Computed values

- amorphous Sr40Al30Si30 oxide: r2SCAN+rVV10 (remark: a learned potential made the glass; this method failed its lab check; its conductivities tend to be low) Allen-Feldman thermal conductivity at 300 K 0.662 W/(m K), thermal diffusivity at 300 K 0.334 mm²/s